r2SCAN+rVV10 run on PdCu₃(100) [Pm3̄m] on a ZrS₂(0001) [P3̄m1] substrate finished: shortest film–substrate distance = 2.21 Å, interface dipole (ID) = -0.79 eV
r2SCAN+rVV10 run on Fm-3m ZrN(100) on R-3m MoB2(10-14) finished: ideal work of separation = 2.44 J/m^2, shortest film–substrate distance = 2.42 Å, contact potential = -2.65 eV
r2SCAN+rVV10 run on C(111) [Fd3̄m] on a BAs(111)B [F4̄3m] substrate finished: shortest film–substrate distance = 1.61 Å
r2SCAN+rVV10 run on Pm-3m Sr3SnO(100) on P6/mmm YCo5(10-10) finished: ideal work of separation = 2.24 J/m^2, shortest film–substrate distance = 2.50 Å, contact potential = -1.49 eV
r2SCAN+rVV10 run on fluorite-structured CaF₂(110)/Ni(111) interface (remark: this method failed a lab check: a work of adhesion's change between two substrates) finished: ideal work of separation = 0.57 J/m^2, work of adhesion (lesser of the work of separation and twice the metal surface energy) = 0.57 J/m^2, Young's contact angle = 140 deg
r2SCAN+rVV10 run on fluorite-structured SrF₂(111)/Cr(110) interface (remark: this method failed a lab check: a work of adhesion's change between two substrates) finished: ideal work of separation = 0.63 J/m^2, work of adhesion (lesser of the work of separation and twice the metal surface energy) = 0.63 J/m^2, Young's contact angle = 143 deg
r2SCAN+rVV10 run on CrSb(0001) [P6₃/mmc] on a TbHg(110) [Pm3̄m] substrate finished: ideal work of separation = 2.29 J/m^2, shortest film–substrate distance = 2.82 Å, contact potential = 0.97 eV
r2SCAN with HSE06 band edges run on AlGaN₂(101̄0)/TiSe interface (remark: this method failed its lab check) finished: Φ_Bn = 1.23 eV, Φ_Bp = 2.96 eV
r2SCAN+rVV10 with HSE06 band edges run on RuS₂(100) [Pa3̄] covered by Cr₃C₂(001) [Pnma] (remark: this method failed a lab check: a barrier's change between two metals on one substrate) finished: Φ_Bn = 0.00 eV, Φ_Bp = 1.74 eV
r²SCAN run on CdZnTe₂(001)/AuGa₂ interface finished: specific interfacial energy = 0.56 J/m^2
HSE06 + spin-orbit coupling run on In₀.₂₅Al₀.₇₅Sb/In₀.₃₇₅Ga₀.₆₂₅Sb heterojunction (substrate: In₀.₂₅Al₀.₇₅Sb(110)) finished: ΔE_c (In₀.₃₇₅Ga₀.₆₂₅Sb relative to In₀.₂₅Al₀.₇₅Sb) = -0.791 eV, ΔE_v (In₀.₂₅Al₀.₇₅Sb relative to In₀.₃₇₅Ga₀.₆₂₅Sb) = -0.352 eV, calculated band gap E_g of In₀.₂₅Al₀.₇₅Sb = 1.415 eV, calculated band gap E_g of In₀.₃₇₅Ga₀.₆₂₅Sb = 0.271 eV
r²SCAN run on AlN(0001)/ZrZn₂ interface finished: specific interfacial energy = 0.89 J/m^2